Simulation summary

## m-hafnium dioxide, Mo_Hf, net magnetization 2 μB (q = 0), 3 μB (q = -1)
DD-r2SCAN results
remark: the host also self-traps holes; such values missed their lab check
full width at half maximum of the emission band at 0 K for hole capture at charge -1: 0.52 eV